Calculated properties

Within PBEsol, PtIr2Cr3Zr6 (Cmmm, #65) (remark: without LO-TO splitting) is found to have a top optical phonon of 246 cm-1.
Within PBEsol, Ba3BSbO3 (P63/mmc, #194) is found to have a volume of 24 Å³/atom.
AlZn3Mg2 (R-3m, #166) ((0001) plane strained biaxially by +0.8%) was studied in N12, where its density of states within about 0.2 eV of the Fermi level equals 0.325 states/eV per atom, its energy relative to the unstrained cell equals 0.595 meV/atom and its mean in-plane stress, positive in tension equals 1.050 GPa.
CuRh2W (Pmmm, #47) was studied in HSE06, where its volume equals 14 Å³/atom.
In3AuSb2Te2 (P-4m2, #115) was studied in optB88-vdW (remark: without LO-TO splitting), where its top optical phonon equals 170 cm-1.
AlNiRuHf (F-43m, #216) was studied in vdW-DF3-opt2 (remark: without LO-TO splitting), where its top optical phonon equals 281 cm-1.
BaMgZrSe4 (P4/nbm) (+1.6% biaxial strain in the (001) plane) was studied in PBEsol, where its static permittivity equals 9.
Zr4V3CrGe4 (C2/m) (at 10 GPa) was studied in PBEsol, where its volume equals 15 Å³/atom.
RbAlSbH (R3m) was studied in PBEsol on HSE06 bands + spin-orbit coupling, where its electron mobility at 300 K (mean over directions) equals 35.90 cm²/(V s), its electron mobility at 300 K (in the basal plane) equals 51.57 cm²/(V s), its electron mobility at 300 K (along c) equals 4.541 cm²/(V s), its hole mobility at 300 K (mean over directions) equals 86.99 cm²/(V s), its hole mobility at 300 K (in the basal plane) equals 130.4 cm²/(V s) and its hole mobility at 300 K (along c) equals 0.179 cm²/(V s).
RuCr4 (I4/m, #87) ((001) plane strained biaxially by +2%) was studied in revTPSS, where its density of states within about 0.2 eV of the Fermi level equals 1.175 states/eV per atom.
Within revPBE0, H2CdO2 (Cm) is found to have a calculated smallest direct gap of 4.400 eV.
half-Heusler BiPtLu was studied in r2SCAN, where its bulk modulus equals 104 GPa.
Within PBEsol, PdPt4MgSb (P4/mmm, #123) is found to have an elastic constant C33 of 248.1 GPa, an elastic constant C44 of 82.56 GPa, a Poisson's ratio (Hill average) of 0.331, a longitudinal speed of sound in a polycrystal of 4.370 km/s, a transverse speed of sound in a polycrystal of 2.198 km/s and an elastic Debye temperature of 287.4 K.
SnZn2SiSbP3 (P1, #1) was studied in PET-MAD-S 1.6 (machine-learned potential), where its volume equals 23 Å³/atom.
Ga4PAs2Sb (R3m, #160) was studied in HSE06, where its volume equals 24 Å³/atom.
BiTi4Hf4AsSb2 (Amm2, #38) was studied in r2SCAN, where its mean distance from As to its 9 nearest neighbours equals 2.814 Å.